DFT results

formula & case & functional & remark & result \\
\hline
dissociation of adsorbed H2O into adsorbed OH and H on Ru(10-15) at an EtCp precoverage of 1.8 nm⁻² & 1.69 nm² cell & rev-vdW-DF2 & this method missed its lab check on clean surfaces' barriers; any barrier to entering the layer is left out & transition-state energy relative to the gas-phase reactant -0.10 eV \\
the reaction N2H4* → NH2NH* + H* on Rh(111) precovered with 1.9 (Cp) per nm² & 1.57 nm² cell & optB88-vdW//rev-vdW-DF2 & the same calculation in rev-vdW-DF2 missed its lab check on clean surfaces' barriers; any barrier to entering the layer is left out & transition-state energy relative to the gas-phase reactant -0.36 eV \\
the reaction MoCl4* → MoCl3* + Cl* on Mo(321) precovered with 5.4 Al per nm² & 1.11 nm² cell & RPBE//rev-vdW-DF2 & - & transition-state energy relative to the gas-phase reactant -2.57 eV; ΔEa,app (covered − clean), with gas-phase reference states 1.16 eV \\
Al(CH3)2Cl* ⟶ Al(CH3)Cl* + CH3* on Al/Sc-terminated Al3Sc(111) with an I areal density of 5.2 atoms per nm² & 1.16 nm² cell & optB88-vdW//rev-vdW-DF2 & the same calculation in rev-vdW-DF2 missed its lab check on clean surfaces' barriers; the layer rearranges into a higher form than its reference, and a lower one may exist; any barrier to entering the layer is left out & transition-state energy relative to the gas-phase reactant -0.16 eV \\
reaction RuCp2* → Ru(cyclo[CCHCHCHCH])(Cp)* + H* on Al-terminated RuAl(100) precovered with 16.1 H per nm² & 1.61 nm² cell & optB88-vdW//rev-vdW-DF2 & the same calculation in rev-vdW-DF2 missed its lab check on clean surfaces' barriers; the barrier may be too high, as the path starts above the reactants' lowest state; the barrier may be too low, as DFT didn't follow the whole path; any barrier to entering the layer is left out & transition-state energy relative to the gas-phase reactant -0.95 eV \\
reaction AlH3(N(CH3)3)* → AlH2(N(CH3)3)* + H* on Al-terminated θ-CuAl2(001) precovered with 2.2 hfac per nm² & 1.83 nm² cell, hfac: hexafluoroacetylacetonate & rev-vdW-DF2 & this method missed its lab check on clean surfaces' barriers; the layer has a lower arrangement that the search missed; counts from the reactant's rearranged layer; the top may be too high, as its layer is in a higher form than the reactant's; the search may have missed a lower arrangement of the layer & transition-state energy relative to the gas-phase reactant -1.49 eV \\
Ir(acac)3* → Ir(acac)2* + acac* on CO-modified Ir(111) (CO coverage 3.7 nm⁻²) & 1.61 nm² cell, acac: acetylacetonate & r2SCAN+rVV10//rev-vdW-DF2 & the same calculation in rev-vdW-DF2 missed its lab check on clean surfaces' barriers; any barrier to entering the layer is left out; DFT didn't follow the whole path & transition-state energy relative to the gas-phase reactant -1.05 eV \\
reaction AlH3(N(CH3)3)* → AlH2(N(CH3)3)* + H* on Al-terminated Al3Ta(110) precovered with 7.2 Br per nm² & 1.4 nm² cell & optB88-vdW//rev-vdW-DF2 & the same calculation in rev-vdW-DF2 missed its lab check on clean surfaces' barriers; the layer has a lower arrangement that the search missed; the surface itself rearranges; may include a further rebuilding of the surface & transition-state energy relative to the gas-phase reactant -0.24 eV \\